Calculated properties

With r2SCAN meta-GGA, we obtain for W₇Rh₂Ga in P4/mmm a magnetic moment of 0.00 μB/atom.
With r2SCAN meta-GGA, we obtain for ScMo3 in Fm-3m a magnetic moment of 0.00 μB/atom.
Calculations on Hf₃WN₆ in Ia3̄ with r2SCAN meta-GGA yield a magnetic moment of 0.00 μB/atom.
With r2SCAN+U, we obtain for NiAs2O6 in P-31m a magnetic moment of 0.00 μB/atom.
With r2SCAN meta-GGA, we obtain for CaLu2ZrS6 in C2/m a magnetic moment of 0.00 μB/atom.
Calculations on KSc₂Ta₃O₂N₃ in P3m1 with r2SCAN meta-GGA yield a magnetic moment of 0.00 μB/atom.
Calculations on VSe₂ (vanadium diselenide) in Pnnm with r2SCAN+rVV10 yield a magnetic moment of 0.00 μB/atom.
With r2SCANh, we obtain for InGa₂Sb₃ in Cmc2₁ a magnetic moment of 0.00 μB/atom.
With r2SCAN meta-GGA, we obtain for Hf₄C₃As in P6₃/mmc a magnetic moment of 0.00 μB/atom.
Calculations on Lu₂Hf₂O₇ (lutetium hafnate) in Ama2 with HSE06 hybrid DFT yield a magnetic moment of 0.00 μB/atom.
Calculations on Sc₂Hf₅Nb₃C₁₀ in R3̄m with r2SCAN meta-GGA yield a magnetic moment of 0.00 μB/atom.
With r2SCAN+D4, we obtain for V13O31 in P-6 (remark: the magnetic order is undecided) a magnetic moment of 0.07 μB/atom.